Computed values

* Ca1 Cs1 Fe1 H6 Rb1 in P3m1: r2SCAN meta-GGA incompressibility 17 GPa
* Cd3Sn2Se2Te3 in C2/m: r2SCAN meta-GGA incompressibility 41 GPa